[r2SCAN meta-GGA] Ni substituting for Al at the coincidence interface of NiAl(110) with O-terminated α-quartz SiO2(0001), substituting for Al 1.4 Å from the interface plane, one antisite atom per 1.74 nm², matched at 15:8 surface cells, rotated by 30°, SiO2 strained by 2.9% and 0.8% (remark: not checked against measurements; an idealized interface, with no sites tried inside the SiO2; the partner has distorted): energy change on moving the solute from a substitutional site in bulk NiAl to the segregation site = -0.03 eV
[r²SCAN on r²SCAN+rVV10 geometries] hydroxylated wurtzite ZnO(0001) (5.6 bridging OH/nm²), surface O atom (bonded to 2 H and Zn; donating 2 H bonds to O; 0.6 Å above the adsorbate-free surface's top heavy atom) beside reacted acetylacetone (enol) (split into C5H7O2 (on Zn) and H (on O)), adsorbate coverage of 0.92 per nm² (remark: the slab has an unscreened polarization field; other products may be lower): ground-state QTAIM charge of O = -1.33 e, Bader charge of O with the core hole (hole charge included) = -0.85 e
[r²SCAN with semicore states] amorphous oxide of In and Ga in the atomic ratio 3:1, O atom (bonded to 2 In and 1 Ga at 1.93 to 2.16 Å), defect-free, melt-quenched sample 4 (remark: such values missed their lab check; a learned potential made the glass): nuclear quadrupole coupling constant C_Q of ¹⁷O = 3.48 MHz
[ωB97M-V//ωB97X-D3(BJ)] gaseous SiF(OMe), name: fluoro(methoxo)silicon: Si 3s contribution to the orbital from which the electron is removed in vertical ionisation = 49 %, Si 3p contribution to the orbital from which the electron is removed in vertical ionisation = 26 %, F 2p contribution to the orbital from which the electron is removed in vertical ionisation = 10 %, O 2p contribution to the orbital from which the electron is removed in vertical ionisation = 6 %, C 2p contribution to the orbital from which the electron is removed in vertical ionisation = 4 %, rms radius of the hole orbital for vertical ionization = 1.5 Å